DFT results

MS0 run on In7AlAs5Sb3 [Pm], substitutional germanium impurity at the antimony site (Ge_Sb) (site 1 of 3), 1 in 6 (remark: doubtful: it includes the strain energy of another functional's geometry) finished: energy of substitution = 1.0 eV
PBEsol run on InN [F-43m], Er substituting for In, 1 in 16 finished: energy of substitution = -2.5 eV
LDA run on Ga7P4Sb3 [Cm], substitutional silicon impurity at the antimony site (Si_Sb) (site 1 of 3), 1 in 9 (remark: doubtful: it includes the strain energy of another functional's geometry) finished: energy of substitution = 0.2 eV
BEEF-vdW run on In6GaSb7 [C2/m], substitutional mercury impurity at the indium site (Hg_In) (site 1 of 3), 1 in 18 (remark: doubtful: it includes the strain energy of another functional's geometry) finished: energy of substitution = 0.5 eV
PET-OMat-S+D3(BJ) (machine-learned potential) run on epsilon-InSe [P-6m2], Ag substituting for In (site 1 of 2), 1 in 16 finished: energy of substitution = 1.9 eV
HSE06 run on 6H-Ba4Ta2O9 [P63/m], substitutional calcium impurity at the barium site (Ca_Ba) (site 3 of 3), 1 in 8 finished: energy of substitution = -0.2 eV
BLYP run on Mg2HgZnTe4 [P-4m2], Cd substituting for Zn, 1 in 4 (remark: doubtful: it includes the strain energy of another functional's geometry) finished: energy of substitution = -0.1 eV
HSE06 run on L12 TaRh3 [Pm-3m], substitutional niobium impurity at the rhodium site (Nb_Rh), 1 in 24 (remark: doubtful: it includes the strain energy of another functional's geometry) finished: energy of substitution = 1.1 eV